Compound & Symmetry & System & Functional & Result \\
\hline
Co₁₂Mo₂NbTa & #187 & -0.5% equibiaxial strain in (0001) & PBE & a 5.106 angstrom; c 8.260 angstrom; density ρ 10.44 g/cm³; mean nearest-neighbor separation 2.478 angstrom; d_min(Ta–first shell) 2.553 angstrom; longest Ta–neighbour distance in the first coordination sphere 2.583 angstrom \\
defect chalcopyrite Ga₂MnS₄ & - & AFM stacking of FM (101) layers & PBE & highest spin magnetic moment among all atomic sites 4.229 μ_B \\